[DFT-PBE] LiSc3Al3Si2 (Amm2): V/N = 18 Å³/atom